DFT results

Within DFT (PBEsol), Zr5TiSi4 (P4/m) is found to have a calculated energy gap of 0.00 eV.
Na6OTe2 (P-3m1) was studied in DFT-LDA, where its calculated energy gap equals 1.28 eV.
Within rev-vdW-DF2, Ti2Se (P6_3/mmc) (-3.6% biaxial strain in the (0001) plane) is found to have a calculated energy gap of 0.00 eV.
In2Ga2AsSb3 (Pm) was studied in HISS, where its calculated energy gap equals 0.31 eV.